LAK on r2SCAN geometries predicts that an O atom (bonded to 1 Ga and 2 Zn; 3.83 Å from the defect) at an O vacancy holding one H (charge +1; as H on metal; the missing O was bonded to 2 In, 1 Ga and 1 Zn; nearest metals Ga at 1.8 Å, Zn at 2.0 Å, In at 2.5 Å, In at 3.1 Å and In at 3.7 Å) in amorphous InGaZnO4 of low density (5.24 g/cm³) (remark: such values missed their lab check; a learned potential made the glass) has a nuclear quadrupole coupling constant C_Q of ¹⁷O of 4.44 MHz.